Calculated properties

When ScFe10Si2 (Immm, no. 71) is calculated with PBEsol, the average current spin polarisation with electron–phonon scattering alone is 71 %, the highest spin polarisation of the phonon-limited conductivity along any direction is 76 %, the magnitude of the mean spin polarization P of the phonon-limited conductivity is 71 % and the phonon contribution to the resistivity at T = 300 K along the best-conducting axis is 44.05 μΩ-cm.
When Mn2Pd5Au5 (C2/m) is calculated with PBEsol, the average current spin polarisation with electron–phonon scattering alone is 70 %, the highest spin polarisation of the phonon-limited conductivity along any direction is 80 %, the magnitude of the mean spin polarization P of the phonon-limited conductivity is 70 % and the phonon contribution to the resistivity at T = 300 K along the best-conducting axis is 3.37 μΩ-cm.
When Fe8Al3 (R-3m, no. 166) is calculated with PBEsol, the average current spin polarisation with electron–phonon scattering alone is 75 %, the highest spin polarisation of the phonon-limited conductivity along any direction is 78 %, the magnitude of the mean spin polarization P of the phonon-limited conductivity is 75 % and the phonon contribution to the resistivity at T = 300 K along the best-conducting axis is 16.21 μΩ-cm.
When Co5Ru (Amm2, no. 38) is calculated with PBEsol, the average current spin polarisation with electron–phonon scattering alone is 7 %, the highest spin polarisation of the phonon-limited conductivity along any direction is 38 %, the magnitude of the mean spin polarization P of the phonon-limited conductivity is 7 % and the phonon contribution to the resistivity at T = 300 K along the best-conducting axis is 16.65 μΩ-cm.
We ran PBEsol on Fe5Ga3 (Cmmm, no. 65) and found that its average current spin polarisation with electron–phonon scattering alone is 76 %, its highest spin polarisation of the phonon-limited conductivity along any direction is 80 %, its magnitude of the mean spin polarization P of the phonon-limited conductivity is 76 % and its phonon contribution to the resistivity at T = 300 K along the best-conducting axis is 22.50 μΩ-cm.
When Tl2Mn3Te6 (C2/m, no. 12) is calculated with PBEsol, the average current spin polarisation with electron–phonon scattering alone is 59 %, the highest spin polarisation of the phonon-limited conductivity along any direction is 75 %, the magnitude of the mean spin polarization P of the phonon-limited conductivity is 59 % and the phonon contribution to the resistivity at T = 300 K along the best-conducting axis is 86.81 μΩ-cm.
When FeB-type MnB (Pnma, no. 62) is calculated with PBEsol, the average current spin polarisation with electron–phonon scattering alone is -53 %, the highest spin polarisation of the phonon-limited conductivity along any direction is 58 %, the magnitude of the mean spin polarization P of the phonon-limited conductivity is 53 % and the phonon contribution to the resistivity at T = 300 K along the best-conducting axis is 17.99 μΩ-cm.
When VFe14Al (Cmmm, no. 65) is calculated with PBEsol, the average current spin polarisation with electron–phonon scattering alone is 31 %, the highest spin polarisation of the phonon-limited conductivity along any direction is 45 %, the magnitude of the mean spin polarization P of the phonon-limited conductivity is 31 % and the phonon contribution to the resistivity at T = 300 K along the best-conducting axis is 21.68 μΩ-cm.
We ran PBEsol on Cr2TiTe4 (C2/m, no. 12) and found that its average current spin polarisation with electron–phonon scattering alone is 31 %, its highest spin polarisation of the phonon-limited conductivity along any direction is 53 %, its magnitude of the mean spin polarization P of the phonon-limited conductivity is 31 % and its phonon contribution to the resistivity at T = 300 K along the best-conducting axis is 81.13 μΩ-cm.
We ran PBEsol on Zr3FeCo8 (R3m, no. 160) and found that its average current spin polarisation with electron–phonon scattering alone is 62 %, its highest spin polarisation of the phonon-limited conductivity along any direction is 75 %, its magnitude of the mean spin polarization P of the phonon-limited conductivity is 62 % and its phonon contribution to the resistivity at T = 300 K along the best-conducting axis is 63.28 μΩ-cm.
When C15 ZrFe2 (Fd-3m) is calculated with PBEsol, the average current spin polarisation with electron–phonon scattering alone is 38 %, the highest spin polarisation of the phonon-limited conductivity along any direction is 38 %, the magnitude of the mean spin polarization P of the phonon-limited conductivity is 38 % and the phonon contribution to the resistivity at T = 300 K along the best-conducting axis is 25.85 μΩ-cm.
We ran PBEsol on Fe2CoAl (Immm, no. 71) and found that its average current spin polarisation with electron–phonon scattering alone is 57 %, its highest spin polarisation of the phonon-limited conductivity along any direction is 83 %, its magnitude of the mean spin polarization P of the phonon-limited conductivity is 57 % and its phonon contribution to the resistivity at T = 300 K along the best-conducting axis is 9.82 μΩ-cm.
We ran PBEsol on Ni2Pd3 (C2/c, no. 15) and found that its average current spin polarisation with electron–phonon scattering alone is 77 %, its highest spin polarisation of the phonon-limited conductivity along any direction is 82 %, its magnitude of the mean spin polarization P of the phonon-limited conductivity is 77 % and its phonon contribution to the resistivity at T = 300 K along the best-conducting axis is 2.63 μΩ-cm.
We ran PBEsol on Mn5B6 (Cmmm, no. 65) and found that its average current spin polarisation with electron–phonon scattering alone is 10 %, its highest spin polarisation of the phonon-limited conductivity along any direction is 28 %, its magnitude of the mean spin polarization P of the phonon-limited conductivity is 10 % and its phonon contribution to the resistivity at T = 300 K along the best-conducting axis is 31.59 μΩ-cm.
We ran PBEsol on C15 HfFe2 (Fd-3m) and found that its average current spin polarisation with electron–phonon scattering alone is 11 %, its highest spin polarisation of the phonon-limited conductivity along any direction is 11 %, its magnitude of the mean spin polarization P of the phonon-limited conductivity is 11 % and its phonon contribution to the resistivity at T = 300 K along the best-conducting axis is 19.90 μΩ-cm.
We ran PBEsol on MnFeCo6 (Amm2, no. 38) and found that its average current spin polarisation with electron–phonon scattering alone is 90 %, its highest spin polarisation of the phonon-limited conductivity along any direction is 91 %, its magnitude of the mean spin polarization P of the phonon-limited conductivity is 90 % and its phonon contribution to the resistivity at T = 300 K along the best-conducting axis is 7.17 μΩ-cm.
When Co4Pt5 (I4/mmm, no. 139) is calculated with PBEsol, the average current spin polarisation with electron–phonon scattering alone is 81 %, the highest spin polarisation of the phonon-limited conductivity along any direction is 81 %, the magnitude of the mean spin polarization P of the phonon-limited conductivity is 81 % and the phonon contribution to the resistivity at T = 300 K along the best-conducting axis is 6.47 μΩ-cm.
When Co3Ni (Pm-3m, no. 221) is calculated with PBEsol, the average current spin polarisation with electron–phonon scattering alone is 92 %, the highest spin polarisation of the phonon-limited conductivity along any direction is 92 %, the magnitude of the mean spin polarization P of the phonon-limited conductivity is 92 % and the phonon contribution to the resistivity at T = 300 K along the best-conducting axis is 2.03 μΩ-cm.
When full-Heusler Rh2MnGe is calculated with PBEsol, the average current spin polarisation with electron–phonon scattering alone is 47 %, the highest spin polarisation of the phonon-limited conductivity along any direction is 47 %, the magnitude of the mean spin polarization P of the phonon-limited conductivity is 47 % and the phonon contribution to the resistivity at T = 300 K along the best-conducting axis is 23.58 μΩ-cm.
When Fe13Ir3 (P4/mmm, no. 123) is calculated with PBEsol, the average current spin polarisation with electron–phonon scattering alone is 11 %, the highest spin polarisation of the phonon-limited conductivity along any direction is 20 %, the magnitude of the mean spin polarization P of the phonon-limited conductivity is 11 % and the phonon contribution to the resistivity at T = 300 K along the best-conducting axis is 14.87 μΩ-cm.
When CaCo2P2 (I4/mmm, no. 139) is calculated with PBEsol, the average current spin polarisation with electron–phonon scattering alone is -21 %, the highest spin polarisation of the phonon-limited conductivity along any direction is 22 %, the magnitude of the mean spin polarization P of the phonon-limited conductivity is 21 % and the phonon contribution to the resistivity at T = 300 K along the best-conducting axis is 14.87 μΩ-cm.
When Fe8Pt (I4/mmm, no. 139) is calculated with PBEsol, the average current spin polarisation with electron–phonon scattering alone is 73 %, the highest spin polarisation of the phonon-limited conductivity along any direction is 75 %, the magnitude of the mean spin polarization P of the phonon-limited conductivity is 73 % and the phonon contribution to the resistivity at T = 300 K along the best-conducting axis is 9.09 μΩ-cm.
When D019 Fe3Ga is calculated with PBEsol, the average current spin polarisation with electron–phonon scattering alone is 44 %, the highest spin polarisation of the phonon-limited conductivity along any direction is 48 %, the magnitude of the mean spin polarization P of the phonon-limited conductivity is 44 % and the phonon contribution to the resistivity at T = 300 K along the best-conducting axis is 28.09 μΩ-cm.
When MnFe14Ga (Cmmm, no. 65) is calculated with PBEsol, the average current spin polarisation with electron–phonon scattering alone is 24 %, the highest spin polarisation of the phonon-limited conductivity along any direction is 27 %, the magnitude of the mean spin polarization P of the phonon-limited conductivity is 24 % and the phonon contribution to the resistivity at T = 300 K along the best-conducting axis is 23.89 μΩ-cm.